We ran rev-vdW-DF2 on solid Ti(C13H21)(Me)3 (C13H21 has SMILES CC(C)(C)c1cc[c-](C(C)(C)C)c1) (molecular crystal, space group P21/c, 4 formula units per primitive cell, hypothetical packing copied from the Hf analogue) and found that its mean Ti-C bond length is 2.287 Å, its shortest intermolecular C-H contact is 2.66 Å, its shortest intermolecular H-H contact is 2.16 Å and its shortest intermolecular C-C contact is 3.61 Å.
When solid Ti(C5H4SiMe3)(C7H7) (C5H4SiMe3 has SMILES C[Si](C)(C)c1cc[cH-]c1, C7H7 has SMILES C1=CC=C[CH-]C=C1) (molecular crystal, space group P21/c, 4 formula units per primitive cell, hypothetical packing copied from the Zr analogue) is calculated with rev-vdW-DF2, the mean Ti-C bond length is 2.264 Å, the shortest intermolecular C-H contact is 2.55 Å, the shortest intermolecular H-H contact is 2.13 Å and the shortest intermolecular C-C contact is 3.47 Å.
We ran rev-vdW-DF2 on solid Ti(C13H15)(C7H7) (C13H15 has SMILES CC(C)(C)[c-]1ccc2ccccc21, C7H7 has SMILES C1=CC=C[CH-]C=C1) (hypothetical molecular crystal, P21/c, primitive cell containing 4 f.u., structure prototype: the Zr analog) and found that its mean Ti-C bond length is 2.270 Å, its shortest intermolecular C-H contact is 2.63 Å, its shortest intermolecular H-H contact is 2.18 Å and its shortest intermolecular C-C contact is 3.43 Å.